Computed values

| crystal | functional | work of separation [J/m2] | shortest film–substrate distance [angstrom] | contact potential difference (CPD) [eV] |
|---|---|---|---|---|
| Os(0001) covered by Cu(111) | r²SCAN+rVV10 | 4.21 | 2.50 | -0.348 |